* In₂GaP₃ (space group P3m1): MACE-MPA-0 (machine-learned potential) average volume per atom 24.8 Å³ per atom